Simulation summary

Mo((CH3)3CN)2(N(CH3)2)2 adsorbed on Mo(110) precovered with 5.7 CH3 per nm², 1.75 nm² cell by optB88-vdW//rev-vdW-DF2 (remark: the same calculation in rev-vdW-DF2 missed its lab check on clean surfaces; it binds differently on the clean surface) -> change in adsorption energy from the clean surface (positive if weaker) 3.56 eV
zinc-blende ZnS(110) with as many H₂S as top-layer Zn, one in three dissociated to SH and H, surface S atom (bonded to H and Zn, and to Al of the adsorbate; donating an H bond to S; level with the adsorbate-free surface's top heavy atom; one of 2 alike) beside the adsorbed product of the step S-H* + AlMe3 → S-AlMe2* + CH4, surface concentration Γ = 0.82 nm⁻² by r2SCAN ΔSCF on r2SCAN+rVV10 geometries (remark: its lab check passed, but had no case like this; the surface is metastable, as it has a lower form; the product may have lower forms) -> core-level S 2p3/2 binding energy (from the vacuum level of the adsorbate-free surface, calibrated to one measured line) 167.20 eV, core-level S 2p3/2 binding-energy shift (relative to the substrate's own line) 0.83 eV, initial-state part of the S 2p3/2 shift (relative to the substrate's own line) 0.09 eV, final-state (screening) part of the S 2p3/2 shift (relative to the substrate's own line) 0.74 eV
monoclinic ZrO₂ (P2₁/c), Ge_Zr-Sc_Zr associate, charge 0, spin 1/2, about C1 symmetry, nucleus: O with 3 Zr at 2.11 to 2.17 Å and 1 O at 2.16 Å, 2.16 Å from the atom with the most spin by HSE06 (remark: a lower, rearranged state exists) -> isotropic ¹⁷O hyperfine coupling a -69.2 MHz, axial ¹⁷O hyperfine coupling b (A∥ = a + 2b) -69.5 MHz, quadrupole coupling eQVzz/h of ¹⁷O -5.90 MHz, field-gradient asymmetry η 0.22, net spin on the atom (in its Voronoi cell) 0.422 electrons, net s spin on the atom (in its PAW sphere) 0.011 electrons
the reaction RuF5* → RuF4* + F* on Ru/Si-terminated CsCl-type RuSi(110) precovered with 10.3 F per nm², 0.97 nm² cell by harmonic transition-state theory on r2SCAN+rVV10//rev-vdW-DF2 (remark: the same calculation in rev-vdW-DF2 missed its lab check on clean surfaces' barriers; the surface itself rearranges; the layer rearranges into a lower form than its reference; an adsorbed state may be short-lived; the layer has a lower arrangement that the search missed; counts from the reactant's rearranged layer; the top may be too high, as its layer is in a higher form than the reactant's; the search may have missed a lower arrangement of the layer; may include a further rebuilding of the surface; the layer is metastable; no saddle was found on the path; may be too fast, as any rise to the separated fragments isn't counted) -> log10 of the forward rate constant in s⁻¹ (200 °C) 9.9, log10 of the forward rate constant in s⁻¹ (300 °C) 10.6, log10 of the forward rate constant in s⁻¹ (400 °C) 11.2
monoclinic HfO₂, C_O-La_Hf associate, charge -2, spin 1/2, on the O site with 4 Hf at a mean 2.20 Å, about C1 symmetry, nucleus: O with 3 Hf at 2.03 to 2.10 Å, 2.84 Å from the atom with the most spin by HSE06 -> net p spin on the atom (in its PAW sphere) 0.008 electrons
NiSi(010) surface step CH₃C(CH₂)NCHCH(ad) → CH₂C(CH₂)NCHCH(ad) + H(ad) (Ni/Si-terminated, cell edges b < a < c) by harmonic transition-state theory on r2SCAN+rVV10//rev-vdW-DF2 (remark: the same calculation in rev-vdW-DF2 missed its lab check on barriers) -> log10 of the forward rate constant in s⁻¹ (200 °C) 5.7, log10 of the forward rate constant in s⁻¹ (300 °C) 6.9, log10 of the forward rate constant in s⁻¹ (400 °C) 7.7, log10 of the backward rate constant in s⁻¹ (300 °C, per site at unit coverages) 4.0
cubic Y₂O₃, V_O-V_O associate, charge 0, atom: O with 4 Y at 2.27 to 2.30 Å, 2.9 Å from the defect by r2SCAN ΔSCF (remark: such values missed their lab check) -> core-level O 1s binding-energy shift (relative to the perfect crystal) -0.04 eV, initial-state part of the O 1s shift (relative to the perfect crystal) 0.12 eV, final-state (screening) part of the O 1s shift (relative to the perfect crystal) -0.16 eV
inward transport of N at the Si-terminated C49-TiSi₂(021) surface, axes a < c < b, the most weakly bound atom of an adsorbed layer of 4.9 N atoms/nm² (4 per cell), with the others left on the surface, from its most stable site up to 2.37 Å deep to that 2.37 to 4.73 Å deep by BEEF-vdW on rescaled rev-vdW-DF2 geometries (remark: not checked against measurements; the real surface would probably be partly covered by its own adatoms) -> overall barrier (without zero-point energy) 2.70 eV
zinc blende AlAs (F4̄3m), Be_Al-Hᵢ associate, charge 0, C3v symmetry, local vibrational mode: the 4th highest of 5, 2-fold degenerate, in a phonon gap by r2SCAN (remark: its lab check passed, but had no case like this) -> harmonic wavenumber 320 cm-1, harmonic wavenumber (D in place of the defect's H) 260 cm-1
In₂O₃ with an amorphous structure, O atom (bonded to 4 In; 2.44 Å from the defect) at interstitial H (charge -1; as a hydroxyl; nearest metals In at 2.6 Å, In at 2.7 Å, In at 2.7 Å, In at 2.9 Å and In at 2.9 Å) by LAK on r2SCAN geometries (remark: such values missed their lab check; a learned potential made the glass; metals trap two of the electrons, and in HSE06 such forms are almost never as stable as charge +1; includes a lasting rearrangement of the glass) -> quadrupole coupling C_Q of ¹⁷O 4.16 MHz
a-InGaZnO (In:Ga:Zn = 10:1:1), O atom (bonded to 4 In; 3.09 Å from the defect) (the lower in shift of 2 such) at an O vacancy holding two H (charge +2; as one H on metal and a hydroxyl; the missing O was bonded to 2 In and 1 Ga; nearest metals Ga at 1.8 Å, In at 2.0 Å, In at 2.3 Å, In at 3.2 Å and In at 3.5 Å) by r2SCAN (remark: not checked against measurements; a learned potential made the glass; without the cell's charged background, about 0.2 eV higher per unit of positive charge; with the core hole its sign may differ) -> initial-state O 1s binding-energy shift (relative to its element's mean in the defect-free film) 0.53 eV, initial-state O 1s binding-energy shift (relative to the same atom without the defect) 0.01 eV
hydroxyl-covered β-Ga₂O₃(010) surface bearing 5.8 terminal and 5.8 bridging OH groups nm⁻², reaction O-In(NMe2)2* + H2O → O-In(NMe2)(OH)* + HNMe2 (co-reactant's ligand exchange; following O-H* + In(NMe2)3 → O-In(NMe2)2* + HNMe2; the grafted In is bonded to one O and two OH of the surface), 1.37 nm² surface cell by r2SCAN+rVV10 (remark: not checked against measurements; other bonds change too) -> reaction energy (from the separated reactants to the separated products) 0.01 eV, desorption energy of the gaseous product 1.26 eV